First-principles data

NbSi₃C₄ (Pm), substitutional Ge on the C site (site 1 of 8), 1 in 16 / r2SCAN meta-GGA / energy of substitution: 3.6 eV
In₂Te₃ (0001) (R-3c), 10.0 Å film / PET-OMAD-S (machine-learned potential) / surface energy per unit area: 0.0 J/m²
InCr4CoSe8 (F-43m), neutral Co-on-Cr antisite, 28-atom cell, from the pure elements / HSE06 hybrid DFT (remark: doubtful: it includes the strain energy of another functional's geometry) / defect formation energy: 0.6 eV
Cd4STe3 (Amm2), Bi substituting for Te (site 2 of 2), 1 in 12 / r2SCAN meta-GGA / calculated energy of the lowest unoccupied state relative to the highest occupied state: 0.000 eV
Mg7InSn2 (I4/mmm) / MS-B86bl / electronic DOS in a window of about ±0.2 eV centered on the Fermi energy: 0.234 states/eV per atom
HfTiPd₄Al₂ (11-20) (P-6m2), 8.4 Å film / HSE06 hybrid DFT (remark: doubtful: it includes the strain energy of another functional's geometry) / surface energy per unit area: 1.9 J/m²
wurtzite GaAs (P6₃mc) / HISS / calculated largest Eg near the Fermi energy: 1.758 eV / calculated energy of the lowest unoccupied state relative to the highest occupied state: 1.758 eV; vs expt.: GaAs (cubic, F-43m): band gap = 1.42 eV (direct)
Ti₄Rh₅Cu (P4/mmm), neutral Rh vacancy (site 1 of 3), 40-atom cell / r2SCAN meta-GGA / electronic DOS in a window of about ±0.4 eV centered on the Fermi energy: 0.706 states/eV per atom
MgAuZn₂ (100) (I4/mmm), 6.0 Å film / vdW-DF2 / calculated energy gap: 0.0 eV
GdPtAl4Ge2 (C2/m) / MACE-MPA-0 (machine-learned potential) / atomic volume: 20 Å³/atom
MgY2Ag (P4/mmm), (110) surface, 7.8 Å film / HSE06 hybrid DFT (remark: doubtful: it includes the strain energy of another functional's geometry) / surface energy per unit area: 1.1 J/m²
ZnIn₂VO₆ (P1), substitutional F on the O site (site 3 of 6), 1 in 18 / r2SCAN meta-GGA / total spin magnetic moment of the cell: 4 Bohr magnetons / highest spin moment of any atom: 1.587 Bohr magnetons
HfTa₄Ir₅ (110) (P4/mmm), 6.1 Å film / HSE06 hybrid DFT / workfunction: 4.5 eV
InGa₅Sb₆ (P-4m2), substitutional Hg on the Ga site (site 3 of 3), 1 in 10 / PET-OMAD-S (machine-learned potential) / energy of substitution: 0.8 eV
GaAlSe3 (Cc) / r2SCAN meta-GGA / formation energy: -0.9 eV/atom
V4Fe5Al (P4/mmm), (110) surface, 4.0 Å film / r2SCAN meta-GGA (remark: doubtful) / surface energy per unit area: 2.2 J/m²
MgIr₂In (P4/mmm), neutral Ir on the Mg site, 32-atom cell / r²SCAN+SOC / electronic DOS in a window of about ±0.4 eV centered on the Fermi energy: 0.378 states/eV per atom
WMoRu₅Co (Amm2), neutral W on the Mo site, 32-atom cell, from the pure elements / GGA-PBEsol / defect formation energy: 0.0 eV
In2AsBi (I-42d), (110) surface, 4.6 Å film / sX-LDA / electron affinity: 3.7 eV
GeSe₂ (I-42d), substitutional Si on the Ge site, 1 in 16 / r²SCAN+D3(BJ) / energy of substitution: -0.6 eV
Y₅Zn₂Bi (I4/mcm), substitutional In on the Zn site, 1 in 8 / BEEF-vdW / electronic DOS in a window of about ±0.4 eV centered on the Fermi energy: 1.002 states/eV per atom
Cd₂SiGeP₄ (I-4) / HSE06 hybrid DFT / formation energy: -0.2 eV/atom
Sc₂GaSn₃ (101) (I4₁/amd), 8.2 Å film / r2SCAN meta-GGA / avg. NN distance rNN: 2.896 Å / slab thickness between the outermost nuclei: 6.984 Å / shortest nearest-neighbor distance: 2.782 Å
Sc₄Pt₂CuZn, (11-20) film, about 9 Å thick ({110} on the underlying cubic axes), with Au for the outermost Cu / HSE12s / workfunction: 3.8 eV